Calculated properties

According to r2SCAN+rVV10, (N₂H₅)₂(C₂N₈) in P1̄, triclinic has a mean atoms-in-molecules (AIM) basin volume for C of 6.4 Å^3, a mean atoms-in-molecules (AIM) basin volume for H of 2.7 Å^3 and a mean atoms-in-molecules (AIM) basin volume for N of 13.6 Å^3.